Calculated properties

[DFT (r2SCAN)] low-density a-InGaZnO4 (ρ = 5.53 g/cm³), O atom (bonded to 1 In and 2 Ga; 2.70 Å from the defect) at an O vacancy (charge 0; the missing O was bonded to 2 In and 1 Ga; nearest metals Ga at 1.8 Å, In at 1.8 Å, In at 2.7 Å, Ga at 2.9 Å and Zn at 3.3 Å) (remark: not checked against measurements; a learned potential made the glass; with the core hole its sign may differ): initial-state contribution to the O 1s binding energy shift from the average over O atoms in the defect-free film = 0.01 eV, O 1s BE shift (initial state only, same atom, defective minus pristine) = 0.35 eV